* adjacent substitutional hafnium (on the tungsten site) and oxygen (on the selenium site) in free-standing monolayer 2H-WSe<sub>2</sub>: r2SCAN+rVV10 (remark: not checked against measurements) formation energy when neutral (from hcp Hf, O2 gas, bcc W and solid Se) -3.26 eV
* Sn on B's site beside O on N's site in free-standing monolayer h-BN: DFT-HSE06 (remark: depends on the cell's size; not checked against measurements) formation energy when neutral (from α-Sn, O2 gas, α-B and N2 gas) 2.39 eV
* gallium ad-atom on a single freestanding sheet of 2H-phase MoS<sub>2</sub>: DFT-HSE06 (remark: depends on the cell's size; not checked against measurements) formation energy when neutral (from solid Ga) 1.50 eV
* F on S's site beside a vacancy of S across the layer in free-standing monolayer 2H-WS2: rev-vdW-DF2 (remark: the same atoms are lower as another defect; not checked against measurements) formation energy when neutral (from F2 gas and α-S) 2.67 eV